Simulation summary

PBEsol gives ScBiV2O8 (I-4m2) an atomic volume of 13 Å3/atom.

PBEsol predicts that monoclinic Sr$_2$Hf$_3$S$_8$ (C2/m, #12) (at 4 GPa) has an ε(0) of 19.